Simulation summary

compound, symmetry, method, remark, result
Na2Sb2Se3S, Pm, TASK, doubtful, directional harmonic mean hole mass ⟨1/mh*⟩⁻¹ 0.922 mₑ
Cu2MnSiS4, I-42m, DFT-PBEsol, -, directional harmonic mean hole mass ⟨1/mh*⟩⁻¹ 0.741 mₑ; modulus of rigidity (Hill average) 29.07 GPa; VRH-averaged elastic modulus E 78.58 GPa; elastic stiffness constant C11 113.7 GPa; elastic stiffness constant C12 82.50 GPa; elastic stiffness constant C13 72.90 GPa
Ba2Sr3Ta4O15, P3m1, DFT-PBEsol, -, directional harmonic mean hole mass ⟨1/mh*⟩⁻¹ 1.512 mₑ
Cs2KHSe2O8, C2/m, vdW-DF-cx, doubtful, directional harmonic mean hole mass ⟨1/mh*⟩⁻¹ 5.629 mₑ
KNa3Cu4S4, C2/m, DFT (r2SCAN), doubtful, directional harmonic mean hole mass ⟨1/mh*⟩⁻¹ 0.299 mₑ
CaZnSi2N4, I-4, N12, doubtful, directional harmonic mean hole mass ⟨1/mh*⟩⁻¹ 3.077 mₑ
SrS2O6, R3, rVV10, doubtful, directional harmonic mean hole mass ⟨1/mh*⟩⁻¹ 1.877 mₑ
In2Ga2AlN5, C2, DFT-PBEsol, -, directional harmonic mean hole mass ⟨1/mh*⟩⁻¹ 0.307 mₑ; modulus of rigidity (Hill average) 82.73 GPa; VRH-averaged elastic modulus E 213.1 GPa; Poisson's ratio (Voigt–Reuss–Hill average) 0.288; Vickers hardness (empirical model) 12.49 GPa
MgTe, Cmc21, DFT-PBEsol, -, directional harmonic mean hole mass ⟨1/mh*⟩⁻¹ 0.443 mₑ; modulus of rigidity (Hill average) 11.14 GPa; VRH-averaged elastic modulus E 30.33 GPa; Poisson's ratio (Voigt–Reuss–Hill average) 0.361; polycrystalline longitudinal elastic wave velocity vl 3.687 km s⁻¹; transverse acoustic velocity vT in polycrystalline form 1.718 km s⁻¹
SrCaAl4Po8, P422, TASK, -, directional harmonic mean hole mass ⟨1/mh*⟩⁻¹ 0.259 mₑ
Ga2Al3PAs4, Imm2, r2SCAN+SOC, -, directional harmonic mean hole mass ⟨1/mh*⟩⁻¹ 0.257 mₑ
Sr5Sb4O15, P-3m1, DFT (r2SCAN), doubtful: the gap is so narrow that the bands may be inverted, directional harmonic mean hole mass ⟨1/mh*⟩⁻¹ 1.518 mₑ
RbNbCl6, R-3, DFT-PBEsol, doubtful, directional harmonic mean hole mass ⟨1/mh*⟩⁻¹ 2.242 mₑ
TiSi3O8, P3m1, DFT-PBEsol, -, directional harmonic mean hole mass ⟨1/mh*⟩⁻¹ 1.479 mₑ
CsSrTeF, P4/nmm, hybrid DFT (HSE06), -, directional harmonic mean hole mass ⟨1/mh*⟩⁻¹ 1.053 mₑ
Ga2PAs, P2_1/m, DFT (LDA), -, directional harmonic mean hole mass ⟨1/mh*⟩⁻¹ 0.141 mₑ
Al8Sb3P5, C2, mBEEF, -, directional harmonic mean hole mass ⟨1/mh*⟩⁻¹ 0.380 mₑ
CsK2Cl3, Immm, DFT-PBEsol, doubtful, directional harmonic mean hole mass ⟨1/mh*⟩⁻¹ 1.365 mₑ
Cs2Tl3IBr4, Cm, DFT-PBEsol, doubtful, directional harmonic mean hole mass ⟨1/mh*⟩⁻¹ 1.002 mₑ
Rb2CaCl2I2, I4/mmm, DFT-PBEsol, -, directional harmonic mean hole mass ⟨1/mh*⟩⁻¹ 1.187 mₑ; modulus of rigidity (Hill average) 7.95 GPa; VRH-averaged elastic modulus E 20.58 GPa; elastic stiffness constant C11 42.09 GPa; elastic stiffness constant C12 9.97 GPa
In3GaAl2AsP5, Cm, DFT (r2SCAN), -, directional harmonic mean hole mass ⟨1/mh*⟩⁻¹ 0.251 mₑ; ΔE_mix vs. Cm In3GaAl2As6 and Cm In3GaAl2P6 7.347 meV per atom
Ba2MgSeO6, Fm-3m, DFT (r2SCAN), doubtful, directional harmonic mean hole mass ⟨1/mh*⟩⁻¹ 1.414 mₑ
SrCaMgPSb, Cmc2_1, DFT-PBEsol, -, directional harmonic mean hole mass ⟨1/mh*⟩⁻¹ 0.439 mₑ
SrTcO3, C2/m, DFT-PBEsol, -, directional harmonic mean hole mass ⟨1/mh*⟩⁻¹ 2.032 mₑ; modulus of rigidity (Hill average) 40.47 GPa; VRH-averaged elastic modulus E 106.3 GPa; Poisson's ratio (Voigt–Reuss–Hill average) 0.313; polycrystalline longitudinal elastic wave velocity vl 5.321 km s⁻¹